Simulation summary

r2SCAN+rVV10 gives AgOsCl5 (No. 15) a net magnetization of 0.00 μB per atom. r2SCAN+U gives Cs2CaPuI6 (No. 225) a net magnetization of 0.14 T. r2SCAN+rVV10 predicts that C16H22Br2N2 (P-1) has a 2p orbital population per C atom (occupied states) of 2.8, an occupied C 2p band center relative to the valence band maximum of -5.20 eV, a 1s orbital population per H atom (occupied states) of 0.7, an occupied H 1s band center relative to the valence band maximum of -5.64 eV, a 2p orbital population per N atom (occupied states) of 2.5 and an occupied N 2p band center relative to the valence band maximum of -6.10 eV. r2SCAN + SOC predicts that monoclinic Lu2O3 (C2/m) has a valence-band spin splitting of 0.00 meV, a valence-band linear Rashba/Dresselhaus spin-splitting coefficient of 0.00 eV Å, a CB spin splitting of 0.00 meV and a CB spin-splitting coefficient α of 0.00 eV Å. r²SCAN predicts that Mg3Au4Al4 (No. 71) has an E_form of -0.46 eV per atom. r2SCAN+rVV10 gives the 121Sb Mössbauer spectrum of Sb8Se3S9 (P-1) an average Mössbauer isomer shift (IS) referenced to InSb of -6.14 mm/s. r2SCAN+rVV10 gives PdTeI (P42/mmc) a lightness (L*) of 77, an a* (CIELAB colour) of 1, a b* (CIELAB color) of 2 and a metric chroma C*ab of 2. r²SCAN gives NpZr3N6 (No. 148) an electron eff. mass (ab plane) of 1.4 mₑ and an electron m* (∥ c) of 0.58 mₑ.